Crystal, Space group, Case, Functional, Remark, Heat of solution of Mo from bulk molybdenum [eV]
Zr (zirconium), No. 194, molybdenum substitutional (Mo(Zr)), RPBE on r2SCAN geometries, not checked against measurements, 1.12